DFT results

| formula | system | method | remark | result |
|---|---|---|---|---|
| one Na atom on free-standing pristine graphene | - | HSE06+rVV10 on r2SCAN+rVV10 geometries | not checked against measurements | barrier to pass through the sheet from where it lands 13.88 eV |
| aqueous [La(OH)3(H2O)5] complex | triangular dodecahedron, spin multiplicity 1 | B3LYP-D4/C-PCM with 12 explicit outer waters | - | mean bond length from La to hydroxide 2.492 Å; mean bond length from La to water 2.728 Å; mean number of hydrogen bonds donated to the outer waters 9.5; mean number of hydrogen bonds accepted from the outer waters 7.5 |
| amorphous InGaZnO4 (cooled at 3 K/ps) | Ga atom (neighbours O at 1.87, 1.89 and 1.91 Å; H at 1.56 Å; nearest metal In at 2.91 Å; 1.53 Å from the defect) at an O vacancy holding one H (charge +1; as H on metal; the missing O was bonded to 1 Ga and 2 Zn; nearest metals Ga at 1.5 Å, Zn at 2.0 Å, Zn at 2.6 Å, Ga at 2.9 Å and Ga at 2.9 Å) | r2SCAN | not checked against measurements; a learned potential made the glass; includes a lasting rearrangement of the glass; without the cell's charged background, about 0.2 eV higher per unit of positive charge; with the core hole its sign may differ | initial-state Ga 1s binding-energy shift (relative to its element's mean in the defect-free film) 0.23 eV; initial-state Ga 1s binding-energy shift (relative to the same atom without the defect) 0.45 eV |
| Sc-substituted polar orthorhombic HfO2 with Sc on 6.25% of cation sites and 1.56% of the O sites vacant to compensate it | relaxed lattice parameters and positions (zero stress), one Hf30Sc2O63 SQS, no configurational averaging | r2SCAN+rVV10 | - | volume per cation site 33.14 Å³; mean polar displacement of the anions from their fluorite sites 0.272 Å |
| a free-standing (010) film of 4 cation layers cut from antipolar orthorhombic (Pbca) ZrO2 | indexed on a 10.1 × 5.3 × 5.1 Å cell, bare | r2SCAN+rVV10 | not checked against measurements; the k-mesh can miss a band edge | ionisation energy (mean of both faces) 8.16 eV; electron affinity (mean of both faces) 4.47 eV; computed band gap (counting any surface states) 3.7 eV |
| wurtzite Al0.67Sc0.33N with Gd on 2.08% of the cation sites | stress-free, one quasi-random Al31Sc16GdN48 cell, lowest unconstrained path found for polarization reversal in 48 formula units | HSE06 on r2SCAN+rVV10 geometries | not checked against measurements | switching barrier 61.2 meV per formula unit |
| Cl-covered Rh(111) (4.0 Cl atoms per nm² on the terrace) | etch step *RhCl2 + *Cl → RhCl3(g) (the Rh is an adatom, and takes Cl from the terrace), 0.99 nm² slab cell | r2SCAN+rVV10 | r2SCAN+rVV10's magnetism here may be an artefact; the open-shell product is less sure | zero-point correction to the reaction energy (to the separated products) -0.03 eV |
| one Cl atom replacing one O atom in amorphous In-Ga-Zn oxide (In:Ga:Zn atomic ratio 1:1:2) | O site, d(O–Zn) = 1.97, 2.07 Å and d(O–In) = 2.13, 2.29 Å in the pristine structure | HISS | a learned potential made the glass; not checked against measurements; one site in one model; includes a lasting rearrangement of the glass | transition level below conduction band (+1/-1) -0.98 eV |
| layer of Al adatoms on the Al/Ru-terminated (110) surface of RuAl | slab cell with a surface area of 1.01 nm² | rev-vdW-DF2 | - | work function (11.8 per nm²) 4.46 eV; mean Bader charge per adsorbate (11.8 per nm²) 0.61 e; work function (15.8 per nm²) 4.39 eV; mean Bader charge per adsorbate (15.8 per nm²) 0.40 e |
| elementary step OC(O)C(O)O* + * → OC(O)CO* + O* on Cu(111) | - | optB88-vdW//rev-vdW-DF2 | not checked against measurements | reaction energy (each species adsorbed separately) 0.93 eV |
| amorphous phase of In-Ga-Zn-O with 1:3:2 cation stoichiometry | O atom (bonded to 1 Ga and 3 Zn at 1.87 to 2.12 Å), melt-quench model no. 4, without defects | HSE06 on r2SCAN geometries | such values missed their lab check; a learned potential made the glass | quadrupole coupling C_Q of ¹⁷O 1.87 MHz |
| adsorbed HI on the silicon-terminated (210) surface of TiSi (indexed with b < c < a) | - | RPBE//rev-vdW-DF2 | the same calculation in rev-vdW-DF2 missed its lab check on binding energies | harmonic free energy of adsorption at 10 Pa (200 °C) 0.89 eV; harmonic free energy of adsorption at 10 Pa (300 °C) 1.11 eV; harmonic free energy of adsorption at 10 Pa (400 °C) 1.33 eV |